formula  system  functional  remark  activation barrier relative to the adsorbed state [eV]  transition-state level, with the zero of energy at the separated reactants [eV]
Si(100) (2×1) reconstructed surface with every dimer atom capped by one H  reaction Mo(MeCp)(CO)2(NO) → Mo(CO)2(NO)* + MeCp* (opening one of the surface's Si-Si bonds; Mo(MeCp)(CO)2(NO) = dicarbonyl(methylcyclopentadienyl)(nitrosyl)molybdenum), 1.18 nm² surface unit cell  ωB97M-V//r2SCAN+rVV10  r2SCAN+rVV10 missed its lab check on barriers; a lower path may exist  3.13  2.42
Cu2O(100) with 5.6 bridging OH per nm² (a model of copper's native oxide)  reaction HfCp2Cl2 → Hf(C5H5)2Cl* + Cl* (HfCp2Cl2 = dichlorobis(cyclopentadienyl)hafnium), 1.43 nm² cell  r2SCAN+rVV10  this method missed its lab check on barriers  0.28  -0.99